Calculated properties

## Y2CuSe4 in P21/m
r2SCAN results
electric field gradient Vzz at Cu: 3.41 ×10²¹ V/m²
electric field gradient asymmetry η at the copper nucleus: 0.63
Cu quadrupolar coupling constant CQ (absolute value): 18.1 MHz
highest NQR transition frequency for Cu: 9.65 MHz

## GaCuIrBa in #160
r2SCAN results
electric field gradient Vzz at Ba: -17.4 ×10²¹ V/m²
electric field gradient asymmetry η at the barium nucleus: 0.00
Ba quadrupolar coupling constant CQ (absolute value): 99.4 MHz
highest NQR transition frequency for Ba: 49.7 MHz
electric field gradient Vzz at Cu: 6.99 ×10²¹ V/m²
electric field gradient asymmetry η at the copper nucleus: 0.00

## RhGeSbO6 in #163
r2SCAN results
electric field gradient Vzz at Sb: 6.29 ×10²¹ V/m²
electric field gradient asymmetry η at the antimony nucleus: 0.00
Sb quadrupolar coupling constant CQ (absolute value): 82.6 MHz
highest NQR transition frequency for Sb: 24.8 MHz
electric field gradient Vzz at O: -13.8 ×10²¹ V/m²
electric field gradient asymmetry η at the oxygen nucleus: 0.29

## AlGa3Cl6 in #36
r2SCAN+rVV10 results
electric field gradient Vzz at Al: -0.59 ×10²¹ V/m²
electric field gradient asymmetry η at the aluminum nucleus: 0.95
Al quadrupolar coupling constant CQ (absolute value): 2.09 MHz
highest NQR transition frequency for Al: 0.557 MHz

## LaMg2Pd4Zn in R-3m
r2SCAN results
electric field gradient Vzz at La: -10.4 ×10²¹ V/m²
electric field gradient asymmetry η at the lanthanum nucleus: 0.00
La quadrupolar coupling constant CQ (absolute value): 51.9 MHz
highest NQR transition frequency for La: 11.1 MHz
electric field gradient Vzz at Mg: 1.12 ×10²¹ V/m²
electric field gradient asymmetry η at the magnesium nucleus: 0.00

## CrMn2Se4 in #2
r2SCAN results
electric field gradient Vzz at Mn: 1.80 ×10²¹ V/m²
electric field gradient asymmetry η at the manganese nucleus: 0.48
Mn quadrupolar coupling constant CQ (absolute value): 14.4 MHz
highest NQR transition frequency for Mn: 4.14 MHz
electric field gradient Vzz at Cr: -0.96 ×10²¹ V/m²
electric field gradient asymmetry η at the chromium nucleus: 0.86

## Ag2GeO3 in #36
r2SCAN results
electric field gradient Vzz at Ag: 8.40 ×10²¹ V/m²
electric field gradient asymmetry η at the silver nucleus: 0.85
electric field gradient Vzz at Ge: -8.72 ×10²¹ V/m²
electric field gradient asymmetry η at the germanium nucleus: 0.58
Ge quadrupolar coupling constant CQ (absolute value): 41.3 MHz
highest NQR transition frequency for Ge: 6.70 MHz

## TcCr2AsO6 in #1
r2SCAN+U results
electric field gradient Vzz at Tc: 4.14 ×10²¹ V/m²
electric field gradient asymmetry η at the technetium nucleus: 0.51
Tc quadrupolar coupling constant CQ (absolute value): 12.9 MHz
highest NQR transition frequency for Tc: 2.10 MHz
electric field gradient Vzz at As: -17.1 ×10²¹ V/m²
electric field gradient asymmetry η at the arsenic nucleus: 0.19